Simulation summary

With GW (G0W0 from HSE06), we obtain for tetragonal K<sub>2</sub>InH<sub>5</sub> (space group P4/mmm, No. 123) a calculated minimum direct band gap of 3.842 eV.
With DSH, we obtain for tetragonal MgLu<sub>2</sub>SiO<sub>6</sub> (space group I4/m, No. 87) a calculated minimum direct band gap of 7.094 eV.
Calculations on rhombohedral B<sub>2</sub>AsSb (space group R3m, No. 160) (uniaxial strain ε = -1.5% along [1-100]) with SOGGA yield a calculated minimum direct band gap of 1.423 eV.
Calculations on tetragonal AlBP<sub>2</sub> (space group P-4m2, No. 115) with r2SCAN+D3(BJ) yield a calculated minimum direct band gap of 1.019 eV.
With PBEsol, we obtain for rhombohedral LiThNS (space group R-3m, No. 166) (using the LiThNSe cell parameters) a calculated minimum direct band gap of 1.934 eV.
With HSEsol, we obtain for monoclinic CoSbS<sub>4</sub> (space group C2/m, No. 12) (using the CoAsS<sub>4</sub> cell parameters) a calculated minimum direct band gap of 1.790 eV.
With DD-RSH-CAM, we obtain for tetragonal potassium niobate (uniaxial strain ε = -1.5% along [001]) a calculated minimum direct band gap of 4.913 eV.
Calculations on tetragonal Ga<sub>3</sub>BN<sub>2</sub>P<sub>2</sub> (space group P-4m2, No. 115) with HISS yield a calculated minimum direct band gap of 1.520 eV.